DFT results

1. beta-Si3N4 (space group P63/m), P on N's site, 6h N site, charge -2, P relaxed off the site, no free-carrier scattering, 1e20 defects/cm³, averaged over directions: HSE06 (partly with r²SCAN force constants) + T-matrix and Boltzmann transport (remark: the same calculation in r2SCAN missed its lab check on dopants that give free carriers; the defect's scattering is probably a little low; this method makes the pure crystal's conductivity far too high; a defect's relative effect may be much too large) decrease in the lattice contribution to the thermal conductivity at 300 K 61 %
2. zinc blende silicon carbide, Na at the C position (Na<sub>C</sub>), defect charge +2, spin moment 1 μ<sub>B</sub>, off-site Na configuration, n<sub>def</sub> = 1×10²⁰ cm⁻³, scattering by free carriers excluded: PBEsol (partly with r²SCAN force constants) + T-matrix and Boltzmann transport (remark: the same calculation in r2SCAN missed its lab check on dopants that give free carriers; the defect's scattering is probably a little low; leaves out scattering by the defect's spin or reorientation; from a small supercell, whose images affect the defect strongly; rough, as an atom is too loosely held to be harmonic) decrease in the lattice contribution to the thermal conductivity at 300 K 66 %, increase in thermal resistivity at 300 K 4.0 m K/kW
3. AlSb (space group F-43m), Ti on Al's site, charge -1, 2 unpaired electrons, no free-carrier scattering, 1e20 defects/cm³: r²SCAN + T-matrix and Boltzmann transport (remark: this method missed its lab check on dopants that give free carriers; the defect's scattering is probably a little low; leaves out scattering by the defect's spin or reorientation) decrease in the lattice contribution to the thermal conductivity at 300 K 51 %, increase in thermal resistivity at 300 K 16 m K/kW
4. zinc-blende AlP (space group F-43m), interstitial Ni, neutral, 1e20 defects/cm³: PBEsol (partly with r²SCAN force constants) + T-matrix and Boltzmann transport (remark: the same calculation in r2SCAN missed its lab check) decrease in the lattice contribution to the thermal conductivity at 300 K 47 %, increase in thermal resistivity at 300 K 11 m K/kW
5. wurtzite ZnO (space group P63mc), Ag on Zn's site, charge -1, no free-carrier scattering, 1e20 defects/cm³, averaged over directions: PBEsol (partly with r²SCAN force constants) + T-matrix and Boltzmann transport (remark: the same calculation in r2SCAN missed its lab check on dopants that give free carriers; the defect's scattering is probably a little low; rough, as an atom is too loosely held to be harmonic) decrease in the lattice contribution to the thermal conductivity at 300 K 46 %, increase in thermal resistivity at 300 K 18 m K/kW